First-principles data

triclinic CrTi2O5 (space group P-1) (temperature: 600) was studied in HSE06 hybrid DFT, where its Γ_4ph/Γ_total of heat-carrying modes (600 K, BTE, HSE06) equals 6.7 % and its κ-weighted median phonon MFP (HSE06, BTE, 600 K) equals 21.9 nm.